Computed values

MnP₂S₆ (space group No. 5) by r2SCAN+rVV10 => average vibrational frequency of the manganese atoms 220 cm⁻¹, average vibrational frequency of the phosphorus atoms 408 cm⁻¹, average vibrational frequency of the sulfur atoms 246 cm⁻¹
BiSb₃Te₃S₃ (space group No. 8) by r2SCAN + SOC (remark: The undoped crystal's own electrons and holes change the coefficient by 10 μV/K or more up to 10¹⁸ per cm³ at 300 K, up to 10¹⁹ at 600 K and up to 10¹⁹ at 900 K, and the second set's often at heavier doping and lower temperature too. Those values, of which some even have their sign reversed, hang on the gap, and on giving electrons and holes the same relaxation time. r2SCAN usually makes a gap too narrow. HSE06 gives these bands a gap of 0.27 eV) => carrier concentration n = p in the undoped material at room temperature 1.1e+17 cm⁻³, carrier concentration n = p in the undoped material at 600 K 1.6e+18 cm⁻³, carrier concentration n = p in the undoped material at 900 K 7.1e+18 cm⁻³